{"compound": "I elimination from adsorbed cyclo[CH(SiI₃)CHCHCHCH] to cyclo[CH(SiI₂)CHCHCHCH]* and I* on the ZrSi₂(021) surface terminated by Si (axes c < a < b)", "method": "rev-vdW-DF2", "Si-I bond length in the transition state (breaking bond) [angstrom]": 2.75, "magnitude of the imaginary frequency at the transition state in the rigid-slab approximation [1/cm]": 34, "net atomic Bader charges summed over the adsorbate in the transition state [e]": -1.31, "zero-point energy correction to the forward activation energy [eV]": -0.01}
{"compound": "the reaction SiH2I2* → SiH2I* + I* on Ni-terminated δ-Ni2Si(100) (axes b < a < c) precovered with 5.7 CO per nm²", "system": "1.05 nm² cell", "method": "rev-vdW-DF2", "remark": "the layer rearranges into a higher form than its reference, and a lower one may exist", "Si-I bond length in the transition state (breaking bond) [angstrom]": 3.51, "magnitude of the imaginary frequency at the transition state in the rigid-slab approximation [1/cm]": 124, "net atomic Bader charges summed over the adsorbate in the transition state [e]": -0.18, "zero-point energy correction to the forward activation energy [eV]": 0.00}